First-principles data

When CoPtNi2Al2 in #99 is calculated with DFT (r2SCAN), the bulk modulus is 186 GPa.